Simulation summary

bare W(110), I atom (in I3Ti; bonded to Ti, and to W of the surface) of reacted TiI4 (split into I3Ti (on W) and I (on W)), coverage 0.88 per nm² by r2SCAN+rVV10 (remark: other products may be lower) => iodine–titanium bond length 2.76 angstrom, r(I_ads–W_surf) 2.86 angstrom, vertical distance above the highest heavy atom of the adsorbate-free surface 3.0 angstrom